Computed values

a-SiCN:H with 21 at.% H (modeled as Si46N32C26H28), one CO molecule, at the bottleneck of one simulation cell, in a ring of 11 Si, 7 C and 4 N atoms, centered 1.87 Å from the nearest atom of the unperturbed glass, shortest contact O–H 2.07 Å
functional: transition-state theory on r2SCAN+rVV10
remark: not checked against measurements; the glass is a bond-switching model; for the intact gas, which may also react with the glass; uncertain by an order of magnitude or more; a real film may be far more permeable
log₁₀[P/(mol m⁻¹ s⁻¹ Pa⁻¹)] (that cell, dilute gas, 25 °C): -24.2
log₁₀[P/(mol m⁻¹ s⁻¹ Pa⁻¹)] (that cell, dilute gas, 200 °C): -20.8
log₁₀[P/(mol m⁻¹ s⁻¹ Pa⁻¹)] (that cell, dilute gas, 400 °C): -19.1

α-cristobalite SiO2(101) with 4.9 single silanols per nm², surface O atom (bonded to H and Si, and to Al of the adsorbate; level with the adsorbate-free surface's top heavy atom) beside the adsorbed product of the step O-AlMe(OiPr)* + H → O-Al(OiPr)* + CH4 (earlier: AlMe2(OiPr) monomer binds at O-H and loses Me as CH4), coverage 0.61 per nm²
functional: PBEsol ΔSCF on r2SCAN+rVV10 geometries
remark: its lab check passed, but had no case like this; the product may have lower forms
EB(O 1s) (adsorbate-free surface E_vac = 0, calibrated to one experimental line): 539.74 eV
O 1s binding energy shift relative to the substrate peak: 1.80 eV